Calculated properties

## Al3PtCo2Zr3 (P-62m, hexagonal)
HSE06 hybrid DFT results
density of states within about 0.2 eV of the Fermi energy: 0.411 states/eV per atom